Compound, Symmetry, Case, Functional, Result, measured
Mn2O4H, P2_1, -, r2SCAN+U+rVV10, magnetic moment 1.0 Bohr magnetons per atom, -
Ca4Mn3O8, F222, -, r2SCAN+U, E_f -2.6 eV atom⁻¹, -
UN, Fm-3m, -, GGA-PBE, magnetic moment 0.7 Bohr magnetons per atom, -
Cr2VO8As, Amm2, -, r²SCAN, cell volume per atom 11 Å³/atom, -
Co5Lu, P6/mmm, "j: 1.0, double counting: fixed, kelvin: 600", PBEsol+DMFT at 600 K with J = 1 eV and a fixed double counting, "percentage of magnetic-ion-derived states at the poorer edge of the DMFT gap Eg, reported as 0 if Eg is zero or set by a wide band 0.0 %", -
Li2WO4, C2, -, r²SCAN, E_f -2.4 eV atom⁻¹, Li2WO4 (R-3): formation enthalpy -1603 kJ/mol
GaSc2MnO6, R3m, -, r²SCAN, magnetic moment 0.0 Bohr magnetons per atom, -
NiVB, Cmcm, -, r²SCAN, decomposition energy ΔEd (compound minus competing phases) 43 meV atom⁻¹; DOS at EF 0.61 per eV per atom, -